First-principles data

When the substitutional Al-Mn pair (both on Cu sites) in copper (Cu) (Fm-3m, cubic) (4.40 Å pair in a 108-site cell, parent sites 4.37 Å apart, 2 host atoms common to both first shells) is calculated with DFT (r2SCAN) (remark: this method missed its lab check on indium's pairs in Cu and Ag), the binding energy (positive if they attract) is -0.002 eV.
We ran DFT (PBEsol) on Ruddlesden-Popper Ca2HfO4 ((001) film at +2% biaxial strain, space group Pbca, the ideal Ruddlesden-Popper cell's axes a ≤ b, single domain at 0 K and fixed strain) (remark: not checked against measurements) and found that its permittivity between fields of ±1 MV/cm (normal to the film) is 13.6, its polarization induced by 1 MV/cm (normal to the film) is 1.12 μC/cm² and its energy density stored at 1 MV/cm (normal to the film) is 0.56 J/cm³.
When antipolar orthorhombic ZrO2 (Pbca) with 12.5% of the cations replaced by La and 6.25% of the anions by F (zero stress, one Zr28La4O60F4 special quasirandom structure (SQS)) is calculated with r2SCAN+rVV10, the mean Bader charge of La is 2.17 e, the mean Bader charge of Zr is 2.69 e, the mean Bader charge of O is -1.34 e and the mean Bader charge of F is -0.81 e.
When [TiCl4(H2O)2] + Cl⁻ = [TiCl5(H2O)]⁻ + H2O in water is calculated with PBE0-D3(BJ)/SMD//B3LYP-D4 with 12 explicit outer waters (remark: the same calculation in ωB97M-V/SMD missed its lab check; the method's mean absolute error on like measurements is 2.2 log units), the log10 of the binding constant at 25 °C is -4.4.
When the band of the bend of OH bonded to Si (the 3rd highest in wavenumber of 3 such; 3 modes per cell) at the reacting site after the step O-H* + Hf(OMe)4 → O-Hf(OMe)3* + MeOH on α-cristobalite SiO2(101) slab bearing 4.9 single silanols (≡Si-OH) per square nanometer of surface (simulation cell of 1.6 nm²) is calculated with r2SCAN+rVV10 (remark: such values missed their lab check in r2SCAN+rVV10; the product may have lower forms), the harmonic wavenumber of the band's lowest mode is 874 cm-1 and the harmonic wavenumber of the band's highest mode is 911 cm-1.
We ran PBE0-D3(BJ)//ωB97X-D3(BJ) on gas-phase dissociative electron capture by [TaF5(py)] producing F⁻ and neutral [TaF4(py)] (py: pyridine) (remark: not checked against measurements) and found that its thermochemical threshold energy at 0 K is 2.93 eV.
We ran r2SCAN molecular dynamics on the recoil ejection of O from the surface of initially bare TiN(100), then modified (N replaced by O: 5.6 per nm²) (outward normal impulse on the oxygen atom, bound to the surface via 5 titanium neighbors and recessed 0.16 Å from the highest atom, 0.71 nm² simulation cell at 0 K) (remark: not checked against measurements) and found that its outward kinetic energy left to the O once it has escaped (estimated after a recoil of 9.549 eV) is 0.52 eV and its outward kinetic energy left to the O once it has escaped (estimated after a recoil of 11.8 eV) is 2.86 eV.
We ran B2GP-PLYP-D3(BJ)//ωB97X-D3(BJ) on gaseous PH(OMe) (name: hydrido(methoxo)phosphorus) (remark: not checked against measurements) and found that its vertical ionization energy is 8.10 eV, its adiabatic ionization energy is 7.83 eV, its vertical electron affinity is 0.41 eV, its adiabatic electron affinity is 0.72 eV and its anion vertical detachment energy is 0.96 eV.